- cubic AlCu4Hf [F-43m, No. 216], Au on the Cu site, 1/16 substitution: mBEEF (remark: doubtful: it includes the strain energy of another functional's geometry) substitutional energy -0.19 eV
- tetragonal Pd5Fe4 [I4/mmm, No. 139], Mn on the Fe site, 1/12 substitution: DFT-PBEsol (remark: doubtful: the result may have an error that comes from the set-up or the analysis) substitutional energy -0.02 eV
- monoclinic Ge8S3Se4Te [Cm, No. 8], P on the Se site (site 2 of 4), 1/12 substitution: PET-OMAD-S (machine-learned potential) substitutional energy 0.61 eV
- Ca4AuSnN2 [Amm2], (010) surface, 7.0 Å film: DFT (r2SCAN) average DOS within approximately ±0.2 eV of the Fermi level 0.370 states/eV per atom
- Ca3ZnAl3Ge2 [P31m]: DFT-PBEsol average DOS within approximately ±0.4 eV of the Fermi level 0.319 states/eV per atom
- L12 trinickel silicide, Zn on the Ni site, 1/24 substitution: r2SCAN+rVV10 average DOS within approximately ±0.4 eV of the Fermi level 0.466 states/eV per atom
- rhombohedral La8As3P3N [R-3m, No. 166], neutral vacant P site, 30-atom cell, chemical potentials of the pure elements: BLYP (remark: doubtful: it includes the strain energy of another functional's geometry) formation enthalpy 3.53 eV
- rhombohedral ZnHf2C [R-3m, No. 166], neutral vacant Zn site, 28-atom host supercell: r2SCAN+SOC average DOS within approximately ±0.4 eV of the Fermi level 0.389 states/eV per atom